DFT results

1T-HfS2 (space group P-3m1), Fe_Hf, 1 in every 9 substituted by TASK (remark: doubtful) → calculated largest gap near EF 0.744 eV [expt.: HfS2 (P-3m1): band gap 1.96 eV (n-type)]
AuCuIn2Sn4 (space group P3m1), neutral Cu-on-Sn antisite (next to 3 Au and 3 In), 32-atom cell by DFT-r2SCAN → average DOS within approximately ±0.4 eV of the Fermi level 0.442 states/eV per atom
Ni4Pt4Co (100) surface (space group I4/mmm), d_slab = 7.9 Å by HISS (remark: doubtful: it includes the strain energy of another functional's geometry) → surface energy σ 1.73 J/m^2
Ge4TeSe3 (space group R-3m) by rVV10 → G_VRH 17.53 GPa, VRH-averaged elastic modulus E 43.75 GPa, second-order elastic constant C11 88.06 GPa, second-order elastic constant C12 25.95 GPa, second-order elastic constant C13 14.49 GPa, second-order elastic constant C33 25.41 GPa
AgBC4P4 (space group P-43m) by DFT-r2SCAN (remark: doubtful) → hole conductivity effective mass (directional harmonic mean) 2.209 m₀
SnTaSSe3 (space group Pm), sheet, layer count 1 by rVV10 → cleavage energy 0.38 J/m^2
Mg8HfZr3Pb4 (space group I4/mmm) by DFT-HSE06 → average DOS within approximately ±0.4 eV of the Fermi level 0.383 states/eV per atom, excess enthalpy over a mechanical mixture of P4/mmm Mg2HfPb and P4/mmm Mg2ZrPb -0.693 meV/atom
moncheite (PtTe2), P_Pt, 1 in every 9 substituted by PET-MAD-S 1.6 (machine-learned potential) (remark: doubtful: it relaxed to a cell whose proportions differ from the given one's by over 8%) → substitution energy E_sub 1.78 eV